Simulation summary

Formula & Symmetry & System & Functional & Remark & Result \\
\hline
MoP & P-6m2 & In on Mo's site, rich limits set by the pure elements or spontaneous vacancies, ignoring other compounds & r2SCAN meta-GGA & not checked against measurements & defect formation energy of dissolved In, Mo-rich chemical potentials, bulk In reference 4.11 eV; defect formation energy of dissolved In, P-rich chemical potentials, bulk In reference 2.70 eV \\
the reaction Si3H8* → SiH3SiH2* + SiH3* on Si-terminated Mo3Si(110) precovered with 8.9 Si per nm² & - & 1.35 nm² cell & RPBE//rev-vdW-DF2 & it binds differently on the clean surface & ETS(covered) − ETS(clean), both relative to the gas phase 1.76 eV \\
hafnium metal & P63/mmc & Y_Hf & optB86b-vdW on r2SCAN geometries & not checked against measurements & Y defect formation energy (reference: elemental bulk Y) 0.38 eV \\
4H-carborundum & P63mc & Ru_i, N↑ − N↓ equivalent to 0 μB at q = 0 and 1 μB at q = -1 & HISS & one charge is never the lowest (negative U); such values missed their lab check & free-to-bound emission linewidth at 0 K (hole capture in charge state -1) 0.28 eV \\
gas-phase silylation MoH2(EtCp)2 + SiH4 → MoH2(EtCp)(SiH3) + EtCpH & - & EtCpH: 1-ethylcyclopentadiene & PBE0-D3(BJ)//ωB97X-D3(BJ) & not checked against measurements; the saddle lies below the separated products; part of the path wasn't followed, so the barrier may be higher & activation enthalpy at 298 K relative to the separated reactants on the triplet surface 200.2 kJ mol⁻¹ \\
α-aluminum(III) oxide & - & F_O–Zn_Al complex, charge +1, spin 1/2, about C1 symmetry, nucleus: O with 3 Al at 1.88 to 1.89 Å and 1 Zn at 2.17 Å, 2.57 Å from the atom with the most spin & r2SCAN on HSE06 geometries & - & electric quadrupole interaction constant eQV_zz/h of O-17 2.73 MHz; site spin magnetisation (Voronoi-cell integration) 0.065 electrons \\
reaction N2* → 2 N* on Si-terminated tetragonal WSi2(112) precovered with 14.5 Si per nm² & - & supercell area of 1.24 nm² & rev-vdW-DF2 & the barrier may be far too high, as the path may not begin at the reactant's lowest pose; the search may have missed a lower arrangement of the layer & N–N distance at the transition state (breaking bond) 1.92 angstrom; magnitude of the imaginary vibrational wavenumber at the saddle point, slab kept rigid 352 cm^-1; q_Bader(ads) at the TS -3.15 e; ZPE(TS) − ZPE(reactant state) 0.00 eV \\
wurtzite BeO doped with 4.17% Mg on the cation sites & - & no applied stress, one quasirandom Be46Mg2O48 supercell, lowest-energy route found for polarity inversion of 48 f.u., path unconstrained & r2SCAN meta-GGA & not checked against measurements & energy barrier to polarisation reversal, ΔEb 48.6 meV per formula unit \\
amorphous Al2SiO5 network & - & reaction Al-O + H2 → Al-H + H-O of one molecule with one Al-O bond, transition structure for attack on a 1.92 Å bond picked for a low-energy TS, target Al 5-fold coordinated by O, leaving O 3-fold by Al at 124° and 127° to the bond & r2SCAN+rVV10 & a learned potential made the glass & imaginary frequency ωi of the unstable mode in an otherwise rigid glass 442 cm^-1; leaving-group distance d(Al–O_lg) at the attacked Al 2.68 angstrom; Al–H distance (attacked atom to the molecule's attacking atom) 1.73 angstrom; H–H separation between the attacking and transferring atoms of the molecule 0.98 angstrom; distance d(O–H) between the leaving and transferred atoms 1.26 angstrom \\
F diffusion along the coherent interface of Ir(111) with Ru(0001) & - & CSL-type match of 1:1 surface cells, in-plane rotation 0°, Ru strain 0.5% and 0.5% & r2SCAN meta-GGA & this method missed its lab check; an idealized interface & E_seg relative to the most stable bulk Ir site (negative = bound) -0.42 eV \\
gallium mononitride & - & Ca_Ga–Li_i complex, charge +1, spin 1/2, about Cs symmetry, nucleus: Ga with 4 N at 1.93 to 1.95 Å, 3.27 Å from the atom with the most spin & PBEsol on HSE06 geometries & - & e²qQ/h for ⁶⁹Ga -3.25 MHz; site spin magnetisation (Voronoi-cell integration) -0.001 electrons \\
methyl-terminated OSG (SiCOH) with Me/Si = 1.0 (Si22C22O33H66 cell) & - & reaction Si-O + H2S → Si-SH + H-O of one molecule with one Si-O bond, minimum encountered when sampling such bonds & rev-vdW-DF2 on r2SCAN+rVV10 geometries & barely checked against measurements; the glass is a bond-switching model; probably about 0.2 eV too low, to judge by coupled cluster on molecules & E(TS) − E(free molecule) − E(empty glass) 1.22 eV \\
hydroxylated monoclinic HfO2(-111) surface (2.3 terminal OH/nm², 2.3 bridging OH/nm²) & - & surface O atom (bonded to 2 Hf, and to S of the adsorbate; accepting an H bond from O; 0.5 Å below the adsorbate-free surface's top heavy atom) beside reacted SF4 (split into F3S (on O) and F (on Hf)), 0.76 nm⁻² coverage & r2SCAN ΔSCF on r2SCAN+rVV10 geometries & its lab check passed, but had no case like this; other products may be lower & EB(O 1s) (adsorbate-free surface E_vac = 0, calibrated to one experimental line) 536.23 eV; O 1s core-level shift with respect to the substrate line 1.03 eV; initial-state contribution to the O 1s core-level shift relative to the substrate peak 0.71 eV; final-state term of ΔEB(O 1s) relative to the substrate peak 0.32 eV \\
ligand redistribution WH3(O)F(g) + AlH3(g) → WH4(O)(g) + AlH2F(g) & - & - & ωB97M-V//ωB97X-D3(BJ) & not checked against measurements & ΔH of reaction at 298 K 9.0 kJ mol⁻¹; reaction free energy ΔG at 100 °C and 1 bar 2.4 kJ mol⁻¹; reaction free energy ΔG at 200 °C and 1 bar 0.7 kJ mol⁻¹; reaction free energy ΔG at 300 °C and 1 bar -1.0 kJ mol⁻¹; reaction free energy ΔG at 400 °C and 1 bar -2.7 kJ mol⁻¹ \\
unmodified iridium (111) & - & ordered monolayer of the amine C18H39N (R-NH2 → RNH2*, R = octadecyl) & BEEF-vdW on rev-vdW-DF2 geometries & not checked against measurements; a thicker slab probably binds a little more strongly; a small difference, which magnifies errors & differential reaction energy per molecule from 3.93 to 4.49 molecules/nm² (negative = favorable) -1.0 eV; differential reaction energy per molecule from 4.49 to 5.24 molecules/nm² (negative = favorable) -2.4 eV \\
aqueous Sc-N scission with HCl as the etching species (Sc(OH)F(H2O)-NHSc(OH)2(H2O) cluster for ScN) & - & via initial addition of the incoming ligand to the metal, 1 M etchant as a preformed complex, 3 added explicit waters & PBE0-D3(BJ)/SMD//B3LYP-D4 & this method missed its lab check; the metal has fewer neighbors than in many solids, so may react far more easily than its film; the metal may hold too few waters; ωB97M-V's barriers on metals are below measured ones; forms with a further bridge, which can be much lower, were left out & effective activation Gibbs energy at 25 °C (maximum rise above the lowest preceding minimum, reactants included) 47.2 kJ mol⁻¹; log10 k (Eyring, per bond, k in s⁻¹, 25 °C, 1 M preassociated etchant) 4.5 \\
amorphous indium-zinc oxide (2:1 In:Zn) & - & Zn atom (bonded to 4 O; 3.89 Å from the defect) at an O vacancy with one H 3.3 Å away (charge -1; as H on metal; the missing O was bonded to 3 In and 1 Zn; the metals nearest to the vacant site are In at 1.8 Å, In at 1.9 Å, In at 2.0 Å, In at 3.4 Å and In at 3.5 Å) & HSE06 on r2SCAN geometries & such values missed their lab check; a learned potential made the glass; metals trap two of the electrons, and in HSE06 such forms are almost never as stable as charge +1 & ⁶⁷Zn C_Q -21.5 MHz \\
gaseous Sc(iPr)Cl2 & - & name: dichloro(isopropyl)scandium & PBE0-D3(BJ)//ωB97X-D3(BJ) & not checked against measurements & vertical IP 8.64 eV; IE_ad (rearranged cation structure) 7.83 eV; EA_vert 0.74 eV; adiabatic EA with rearrangement of the anion 1.17 eV; anion vertical detachment energy (after anion rearrangement) 1.58 eV \\
amorphous gallium-zinc oxide (2:1 Ga:Zn) & - & O atom (bonded to 2 Ga and 1 Zn; to 2 Ga and 2 Zn without the defect; 2.99 Å from the defect) at an O vacancy (charge 0; the missing O was bonded to 2 Ga and 1 Zn; nearest metals Ga at 1.4 Å, Ga at 1.6 Å, Zn at 2.4 Å, Ga at 3.1 Å and Ga at 3.3 Å) & HSE06 on r2SCAN geometries & such values missed their lab check; a learned potential made the glass & electric quadrupole coupling constant C_Q of the O-17 nucleus 5.20 MHz \\
gaseous Rh(OAc) & - & name: (acetato)rhodium & binary-encounter-Bethe (BEB) theory on G0W0 levels//ωB97X-D3(BJ) & not checked against measurements & total electron-impact ionization cross section at 70 eV 15.4 Å²; total electron-impact ionization cross section at 100 eV 15.3 Å²; total electron-impact ionization cross section at 200 eV 12.7 Å²; total electron-impact ionization cross section at 500 eV 7.73 Å²; total electron-impact ionization cross section at 1000 eV 4.76 Å² \\
gaseous Si(CH3)3(OC(CH3)(O)) & - & - & ωB97X-D3(BJ) & - & molecular dipole moment 1.81 D \\
antipolar orthorhombic (Pbca) HfO2 with Sr on 3.12% of cation sites, compensating vacancies on 1.56% and uncompensated vacancies on 1.56% of O sites & - & cell and ions relaxed to zero stress, single Hf31SrO62 SQS cell & DFT (PBEsol) & not checked against measurements & smallest pseudocubic lattice constant 4.997 angstrom; median of the three pseudocubic lattice parameters 5.072 angstrom; longest pseudocubic lattice constant 5.230 angstrom \\
fluorinated wurtzite ZnO(10-10) with 11.9 F/nm² & - & ligand transfer F* + TaCl5 → Cl* + TaFCl4, which hands Cl to a top Zn atom (originally bonded to 4 F and 1 O), 1.34 nm² supercell & ωB97M-V//r2SCAN+rVV10 & not checked against measurements; the surface is metastable, as it has a lower form & adsorption energy before reaction (negative if bound) -1.80 eV; E_rxn, isolated reactants to isolated products -0.85 eV; ΔE from separated reactants to adsorbed products, prior to desorption -2.12 eV; ΔE_des of the gaseous product 1.27 eV \\
carbon substituted for silicon near the interface of Al2O3 with the (0001) face of 4H-SiC & - & 1.0 Å into the 4H-SiC from interface 1, the Si face, (0001), of 4H-SiC against Al2O3, at a site bonded to 3 C + 1 O, Fermi level at the VBM of 4H-SiC, against graphite and Si & HISS & one site in one model; not checked against measurements & formation energy of the defect with charge q = +1 4.37 eV \\